Within r2SCAN, a Ga atom (neighbours O at 1.90, 1.91, 1.97 and 2.05 Å; H at 1.57 Å; nearest metal Ga at 3.04 Å; 1.57 Å from the defect) at interstitial H (charge -1; as H on metal; nearest metals Ga at 1.6 Å, Ga at 2.5 Å, Ga at 3.0 Å, Ga at 3.2 Å and Ga at 3.3 Å) in glassy Ga2O3 (remark: such values missed their lab check; a learned potential made the glass; usually not the lowest form at this charge; includes a lasting rearrangement of the glass) is found to have a C_Q(⁷¹Ga) of -20.8 MHz and a quadrupolar asymmetry of 0.20.

Within r²SCAN+rVV10, CH4 on non-hydrogen-terminated diamond(100)(2×1) with symmetric dimer rows (molecular adsorbate, areal density 0.99 nm⁻²) (remark: a lower magnetic state wasn't used) is found to have a nearest nonbonded approach of adsorbate C to surface C of 3.36 Å and a largest change in C-H bond length on adsorption of 0.002 Å.

Pt substituted at the Zr position in non-crystalline Ni50Zr50 (averaged over sites) was studied in RPBE on r²SCAN geometries (remark: the same calculation in r2SCAN missed its lab check; a learned potential made the glass; only 1 site gave a value; sites were chosen for an easy hop of the host's atom), where its vacancy-hop activation energy relative to Zr self-diffusion (migration barrier difference minus binding energy) equals 0.71 eV.

a Ge vacancy near the interface of HfO2/SiO2 on Si0.75Ge0.25(001) strained to Si (4.5 Å into the Si0.75Ge0.25 from interface 4, the lower (001) face of Si0.75Ge0.25 against SiO2, at a site bonded to 1 Ge + 3 Si, Fermi level at the VBM of Si0.75Ge0.25, against Ge) was studied in HSE06 (remark: one site in one model; a nearby site is lower; a lower state of another sort isn't counted; not checked against measurements), where its ΔH_f (q = 0) equals 3.75 eV.

gaseous MoO2FCl (name: chlorofluorodioxomolybdenum) was studied in binary-encounter-Bethe (BEB) theory on G0W0 levels//ωB97X-D3(BJ) (remark: not checked against measurements), where its σ_ion (total, electron impact, 15 eV) equals 0.598 Å², its σ_ion (total, electron impact, 20 eV) equals 2.80 Å², its σ_ion (total, electron impact, 30 eV) equals 6.26 Å², its σ_ion (total, electron impact, 50 eV) equals 9.60 Å², its σ_ion (total, electron impact, 70 eV) equals 10.8 Å² and its σ_ion (total, electron impact, 100 eV) equals 11.0 Å².

Within r2SCAN, Li_i diffusion in rhombohedral lanthanum aluminum oxide (path: the lowest for long-range travel, charge +1) (remark: not checked against measurements) is found to have a migration energy barrier of 0.71 eV.

Within rev-vdW-DF2, acetylacetone (enol) adsorbed on Pt(111), with a quarter layer of O in fcc hollows (2×2) (molecular adsorbate, areal density 0.94 nm⁻²) (remark: not checked against measurements; a bond of the surface opens) is found to have an adsorption energy E_ads (negative = exothermic) of -1.22 eV.

interstitial P in the subsurface of Al/Ru-terminated RuAl(110) (1.3 P/nm², most stable site at a depth of 2.15–4.3 Å) was studied in rev-vdW-DF2 (remark: a host atom moved far off its site; metastable, as a structure with a displaced host atom lies lower), where its perpendicular height of phosphorus measured from the outermost atoms of the clean surface equals -2.95 Å, its distance between P and the closest Ru atom equals 2.15 Å, its distance between P and the closest Al atom equals 2.31 Å and its atoms-in-molecules (AIM) charge of phosphorus equals -0.86 e.

Within harmonic transition-state theory on RPBE//rev-vdW-DF2, SiH2I2(a) → SiHI2(a) + H(a) on Si-terminated CoSi2(111) predosed to a coverage of 6.3 I atoms/nm² (slab cell with a surface area of 1.12 nm²) (remark: the layer has a lower arrangement that the search missed) is found to have a log10 of the reactive sticking coefficient at 300 °C, neglecting site blocking by the layer of -19.3.

A C atom (in C2H5Zn; bonded to 2 H, C and Zn) of reacted ZnEt2 (split into C2H5Zn (on F) and C2H5 (on Al)) on AlN(0001) with a 3:4 ratio of adsorbed F to top-layer Al (adsorbed at an areal density of 1.00/nm²) was studied in PBEsol ΔSCF on r²SCAN+rVV10 geometries (remark: its lab check passed, but had no case like this; the slab has an unscreened polarization field; the slab's own field lowers the top's lines by roughly 0.55 eV against the substrate's; other products may be lower), where its binding energy E_b of the carbon 1s level with respect to the vacuum level of the surface without adsorbates (calibrated to one measured line) equals 289.17 eV.

Within r²SCAN+rVV10, one Ne atom on free-standing graphene with a four-atom hole (one C and its three neighbours) (remark: r2SCAN+rVV10 missed its lab check on the few such cases measured) is found to have a potential energy at the permeation saddle point relative to infinite gas–sheet separation of 1.39 eV, a physisorption energy (negative if bound) of -0.069 eV and an activation energy for permeation from the physisorbed state of 1.46 eV.

Within binary-encounter-Bethe (BEB) theory on Hartree-Fock orbitals with an ωB97M-V threshold, gaseous PtCpMe3 (name: (cyclopentadienyl)trimethylplatinum) (remark: not checked against measurements) is found to have a σ_ion (total, electron impact, 70 eV) of 25.8 Å², a σ_ion (total, electron impact, 100 eV) of 25.1 Å², a σ_ion (total, electron impact, 200 eV) of 20.0 Å², a σ_ion (total, electron impact, 500 eV) of 11.8 Å² and a σ_ion (total, electron impact, 1000 eV) of 7.14 Å².